DFT results

DFT (PBEsol) predicts that a (11-20) slab of trigonal lithium indium telluride (LiInTe2) (P3m1) (6.8 Å film) has an ionization potential of 5.44 eV.